Simulation summary

ωB97M-V//ωB97X-D3(BJ) predicts that removal of one neutral hydrogen atom from gaseous SiHI⁻ to leave SiI⁻ (remark: not checked against measurements) has a dissociation energy at 0 K of 3.08 eV.